Compound; Space group; Case; Method; Result; observed
CaRh₃CdSn; P3m1, no. 156; -; PBE; atomic volume 18 Å³ per atom; -
Mo3Se2S4; C2/c; temperature: 600, bands: hse06, doping: 21; Boltzmann transport with scattering in proportion to the density of states (r²SCAN's bands fitted to HSE06's, with spin-orbit coupling); "thermoelectric power for 10²¹ electrons/cm³ at 600 K assuming a relaxation time inversely proportional to the density of states -66 μV/K; Seebeck coefficient at 600 K and a hole concentration of 10²¹ cm⁻³ with a scattering rate proportional to the density of states 12 μV/K"; -
Li₂Mg₂In; R3m, no. 160; -; r2SCAN; ΔEf -0.2 eV atom⁻¹; -
rock-salt ThC; -; -; HSE06; calculated bandgap energy 0.0 eV; band gap 0 eV (a metal, no gap)
La₂SiO₄Te; Pbcm, no. 57; -; r2SCAN; "hole effective mass in the heaviest direction 5.98 mₑ; energy separation to the next band at the valence band maximum 0.12 eV; minimum energy separation to the next conduction band for states near the CBM 0.00 eV; smallest energy separation to the next band among states near the valence band maximum 0.00 eV; absolute CBM offset between spin channels 0.00 eV; splitting between the spin-up and spin-down valence band maxima 0.00 eV"; -
Cs₄NaThP₃; C2/m, no. 12; temperature: 300; Boltzmann equation in PET-MAD, on a structure that the potential relaxed and DFT didn't; "relative weight of the Wigner coherence term in κ_lat at 300 K (BTE with an ML interatomic potential) 30 %; 4ph share of the total scattering rate of heat-carrying phonons at 300 K (phonon BTE with an ML potential) 24 %; cutoff MFP giving half of the total lattice thermal conductivity at 300 K by the BTE with a machine-learned force field 3.2 nm"; -
TlSbS₂; Cm, no. 8; -; HSE06; "calculated lowest direct bandgap 0.89 eV; volumetric mass density 6.05 g/cm³"; "TlSbS2 (P-1): smallest direct gap 1.69 eV (300 K, reflectivity); TlSbS2 (weissbergite, P-1): density 5.79 g/cm³"
KOCN; R3m, no. 160; -; r2SCAN; "modulus of rigidity (G) 3.3 GPa; Young's modulus E 9.3 GPa"; -